amorphous form of InGaZnO4, O atom (bonded to 1 In, 1 Ga and 1 Zn; 2.97 Å from the defect) at an O vacancy (charge +2; the missing O was bonded to 2 Ga and 1 Zn; nearest metals Zn at 1.9 Å, Ga at 2.1 Å, Ga at 2.7 Å, In at 3.6 Å and Ga at 3.8 Å) / LAK on r2SCAN geometries (remark: such values missed their lab check; a learned potential made the glass; includes a lasting rearrangement of the glass) / C_Q(¹⁷O): 4.25 MHz